formula & space group & method & remark & maximum zone-center phonon frequency (no LO-TO splitting) [1/cm] \\
\hline
Ta2VAlN2 & P4/nmm & GGA-PBEsol & without LO-TO splitting & 533 \\